PBEsol ΔSCF on r2SCAN+rVV10 geometries run on surface-hydroxylated m-HfO2(-111) (2.3 OH_t and 2.3 OH_br per nm²), N atom (bonded to H, C and Si, and to Hf of the surface; one of 2 alike) of intact adsorbed SiH2(NHtBu)2, adsorbed at an areal density of 0.76/nm² (remark: not checked against measurements) finished: core-level N 1s binding-energy shift (relative to N bonded to H, C and Si in gaseous SiH2(NHtBu)2) = -0.86 eV
PBEsol ΔSCF on r2SCAN geometries run on beta-Si3N4, complex of titanium replacing silicon and carbon replacing nitrogen, charge -1, on the N site with 3 Si at 1.73 to 1.74 Å, atom: N with 2 Si at 1.68 to 1.69 Å and 1 Ti at 1.91 Å, 1.9 Å from the defect (remark: such values missed their lab check) finished: N 1s binding energy shift with respect to the corresponding site in the pristine bulk = -1.36 eV, N 1s XPS chemical shift vs. the mean of all nitrogen sites in the defect-free crystal = -1.65 eV
HSE06 ΔSCF on r2SCAN+rVV10 geometries run on α-cristobalite SiO2 (101) with silanol number αOH = 4.9 nm⁻² (single silanols), N atom (in C6H20InN3; bonded to 2 C and In; accepting an H bond from O) of reacted In(NMe2)3 (turned into C6H20InN3 (with H2 from the slab, on O)), adsorbed at an areal density of 0.61/nm² (remark: not checked against measurements; other products may be lower) finished: core-level N 1s binding-energy shift (relative to N bonded to 2 C and In in gaseous In(NMe2)3) = 0.88 eV
HSE06 ΔSCF on r2SCAN+rVV10 geometries run on clean amorphous InGaZnO4, N atom (in C8H24N4Ta; bonded to 2 C and Ta; N-C 1.45 Å, N-Ta 2.05 Å) of the adsorbed product of the step Ta(NMe2)5 → Ta(NMe2)4* + NMe2*, adsorbed at an areal density of 0.86/nm² (remark: not checked against measurements; one small patch, and a learned potential made the glass; the product may have lower forms) finished: core-level N 1s binding-energy shift (relative to N bonded to 2 C and Ta in gaseous Ta(NMe2)5, the mean over its unlike such atoms) = 0.77 eV
RPBE ΔSCF on r2SCAN+rVV10 geometries run on bare Pnma-NiSi(010) (shortest cell edge along b), N atom (bonded to N) of intact adsorbed N2, adsorbed at an areal density of 0.89/nm² (remark: not checked against measurements; the thin slab distorts; the surface is metastable, as it has a lower form) finished: N 1s core-level shift vs. N-bonded N in gaseous N2 (adsorbate-free surface work function added to the binding energy) = -5.74 eV
HSE06 ΔSCF on r2SCAN geometries run on wurtzite AlN, cadmium replacing aluminum, charge -1, atom: N with 3 Al at 1.83 to 1.84 Å and 1 Cd at 2.17 Å, 2.2 Å from the defect (remark: such values missed their lab check) finished: change in nitrogen 1s binding energy from its perfect-crystal value = -1.18 eV
r2SCAN ΔSCF on HSE06 geometries run on Al0.25Ga0.75N with Si3N4 films on its polar faces, N atom (bonded to 2 Si at 1.72 Å and 1 Ga at 1.89 Å; 4.9 Å from the defect's centre; 1.1 Å into the amorphous Si3N4 from the interface at the metal face (0001) of Al0.25Ga0.75N) at interstitial H (charge -1; 4.9 Å into the amorphous Si3N4 from the interface at the metal face (0001) of Al0.25Ga0.75N) in a stack (remark: atoms' shifts narrowly missed their lab check; one small model of the interface; includes this model's interface dipole) finished: N 1s XPS peak shift towards higher binding energy from the mean peak position inside defect-free Al0.25Ga0.75N = -0.76 eV
PBEsol ΔSCF on HSE06 geometries run on Al0.25Ga0.75N(0001)–Al2O3 interface structure, N atom (bonded to 1 H at 1.02 Å and 3 Ga at 1.96 to 1.98 Å; 1.0 Å into the Al0.25Ga0.75N from the interface at the N face (000-1) of Al0.25Ga0.75N) in a stack (remark: atoms' shifts narrowly missed their lab check; one small model of the interface; the glass has partly ordered) finished: ΔEB(N 1s) referenced to the average line position inside the Al0.25Ga0.75N = 0.94 eV, initial-state shift ΔEB of the N 1s level relative to its mean in the interior of the Al0.25Ga0.75N = 0.54 eV, screening contribution to the N 1s binding energy shift relative to the average in the Al0.25Ga0.75N interior = 0.40 eV
HSE06 ΔSCF on r2SCAN geometries run on wurtzite GaN (P63mc, hexagonal), complex of the hydrogen interstitial and boron replacing gallium, charge +1, atom: N with 1 B at 1.52 Å and 3 Ga at 2.03 to 2.05 Å, 1.5 Å from the defect (remark: such values missed their lab check) finished: change in nitrogen 1s binding energy from its perfect-crystal value = 0.99 eV
r2SCAN ΔSCF run on C (Fd-3m), As on C's site next to N on C's site, charge 0, atom: N with 2 C at 1.38 Å and 1 As at 1.70 Å, part of the defect (remark: such values missed their lab check) finished: N 1s core-level binding energy shift relative to substitutional N on the C site in charge state +1 = -5.33 eV, initial-state component of the N 1s XPS chemical shift, referenced to nitrogen substituting for carbon in the +1 charge state = -5.81 eV, final-state contribution to the N 1s core-level shift relative to N on the C site in charge state +1 = 0.48 eV
PBEsol ΔSCF on r2SCAN geometries run on diamond cubic Si (Fd-3m, cubic), complex of the nitrogen interstitial and substitutional carbon, charge -1, atom: N with 2 Si at 1.63 to 1.65 Å, part of the defect (remark: such values missed their lab check; one k-point can split like atoms by about 0.3 eV) finished: N 1s core-level binding energy shift relative to substitutional N on the Si site in charge state -1 = -2.11 eV
RPBE ΔSCF on r2SCAN+rVV10 geometries run on bare RuAl(110), N atom (in C6H18N3Si; bonded to 2 C and Si; N-C 1.42 to 1.46 Å, N-Si 1.81 Å) of reacted SiH(NMe2)3 (split into C6H18N3Si (on Ru) and H (on Ru)), coverage 1.00 per nm² (remark: not checked against measurements; other products may be lower) finished: ΔEB(N 1s) relative to gas-phase 3DMAS (N bound to 2 C and Si), with Φ of the adsorbate-free surface added to the adsorbate's EB = -0.95 eV
r2SCAN ΔSCF on r2SCAN+rVV10 geometries run on a-Al2O3 functionalized with OH at 7.2 groups/nm², N atom (bonded to 2 C and Al, and to Al of the surface) of intact adsorbed Al(NMe2)3, adsorbed at an areal density of 0.90/nm² (remark: not checked against measurements; one small patch, and a learned potential made the glass; the surface is metastable, as it has a lower form; at best metastable, as a reacted form is lower; a bond of the surface opens) finished: N 1s CLS (reference: N bonded to 2 C and Al in gas-phase Al(N(CH3)2)3) = 0.41 eV, initial-state part of the N 1s shift (relative to N bonded to 2 C and Al in gaseous Al(NMe2)3) = 1.31 eV, final-state (screening) part of the N 1s shift (relative to N bonded to 2 C and Al in gaseous Al(NMe2)3) = -0.90 eV
r2SCAN ΔSCF on r2SCAN+rVV10 geometries run on bare Rh(111), N atom (bonded to 2 C and Ta; one of 2 alike) of intact adsorbed Ta(NMe2)5, coverage 1.01 per nm² (remark: not checked against measurements; at best metastable, as a reacted form is lower; the hole is probably overscreened in this small cell; a charge-transfer final state, so the main line may lie higher) finished: core-level N 1s binding-energy shift (relative to N bonded to 2 C and Ta in gaseous Ta(NMe2)5, 1.44, 1.45 and 2.03 Å from its heavy neighbours, after adding the adsorbate-free surface's work function) = 0.23 eV, final-state (screening) part of the N 1s shift (relative to N bonded to 2 C and Ta in gaseous Ta(NMe2)5, 1.44, 1.45 and 2.03 Å from its heavy neighbours, after adding the adsorbate-free surface's work function) = -1.74 eV
r2SCAN ΔSCF on HSE06 geometries run on Al0.25Ga0.75N with SiO2 films on its polar faces, N atom (bonded to 4 Ga at 1.94 to 1.99 Å; 1.3 Å into the Al0.25Ga0.75N from the interface at the metal face (0001) of Al0.25Ga0.75N) in a stack (remark: atoms' shifts narrowly missed their lab check; one small model of the interface) finished: ΔEB(N 1s) referenced to the average line position inside the Al0.25Ga0.75N = -0.08 eV
PBEsol ΔSCF on r2SCAN+rVV10 geometries run on clean Ir(111), N atom (in NH2; bonded to 2 H, and to 2 Ir of the surface) of the adsorbed product of the step NH3 → NH2* + H* (NH3 dissociates at a bond to H), adsorbed at an areal density of 0.98/nm² (remark: not checked against measurements; the product may have lower forms) finished: shift in N 1s core ionisation energy (binding energy plus adsorbate-free surface work function) relative to nitrogen attached to 3 H in NH3 gas = -1.34 eV